DFT results

An I atom (in HISi; bonded to Si, and to Ru of the surface) of reacted SiH2I2 (split into HISi (on O and Ru), H (on Ru) and I (on Ru)) on O(2×2)/Ru(0001) surface with hcp-site O at 1/4 ML coverage (0.99 nm⁻² coverage) was studied in r²SCAN on r²SCAN+rVV10 geometries (remark: other products may be lower), where its ground-state Bader charge of I equals -0.35 e, its Bader charge on core-ionised I, counting the hole's positive charge equals 0.06 e and its gain in QTAIM electron population of the adsorbate due to the core hole (exaggerates the charge transfer) equals 0.73.
Within r²SCAN on r²SCAN+rVV10 geometries, an I atom (bonded to C, and to 2 Cu of the surface) of intact adsorbed EtI on bare (111)-oriented copper surface (1.14 nm⁻² coverage) is found to have a ground-state Bader charge of I of 0.03 e, a Bader charge on core-ionised I, counting the hole's positive charge of 0.23 e and a gain in QTAIM electron population of the adsorbate due to the core hole (exaggerates the charge transfer) of 0.80.